Simulation summary

[LAK on r2SCAN geometries] amorphous InGaZnO4, O atom (bonded to 2 Ga and 1 Zn; 3.81 Å from the defect) at an O vacancy (charge 0; the missing O was bonded to 1 In and 3 Zn; nearest metals Zn at 1.6 Å, Zn at 1.8 Å, In at 1.9 Å, Zn at 2.5 Å and Ga at 3.3 Å) (remark: such values missed their lab check; a learned potential made the glass): quadrupole coupling C_Q of ¹⁷O = 4.84 MHz